Simulation summary

GaAlNAs (P3m1), (11-20) surface, 9.0 Å film | r2SCAN | VBM depth below vacuum 4.96 eV
BaZnPF (P4/nmm), (100) surface, 8.3 Å thick layer | PBE | VBM depth below vacuum 3.78 eV
W2MoS6 (Cm), sheet, 2 layers | PBE+D3(BJ) (remark: doubtful) | VBM depth below vacuum 5.25 eV
WMoSe4 (Pmmn), 2D slab, 5 monolayers | rev-vdW-DF2 | VBM depth below vacuum 5.10 eV
GaAlN2 (P3m1), (11-20) surface, 4.8 Å film | PBE | VBM depth below vacuum 5.44 eV
wurtzite MgTe (P63mc), (10-10) surface, 4.0 Å film | PBE | VBM depth below vacuum 5.81 eV
Mg3P2 (Pn-3m), (111) surface, 6.9 Å thick layer | r2SCAN | VBM depth below vacuum 4.24 eV
Li4SSe (R-3m), (11-20) surface, 4.2 Å thick layer | revTPSS | VBM depth below vacuum 5.23 eV
Cr3CoS4Br4, 2D slab | r2SCAN | VBM depth below vacuum 6.44 eV
3C-SiC, (110) surface, 9.2-Å-thick slab passivated with hydrogen | r2SCAN | VBM depth below vacuum 5.27 eV
HfSSe (P3m1), sheet, 1 layer | PBE (remark: doubtful) | VBM depth below vacuum 5.99 eV
SnSi3 (R3m), (11-20) surface, 6.0-Å-thick slab passivated with hydrogen | HSE06@PBE | VBM depth below vacuum 5.16 eV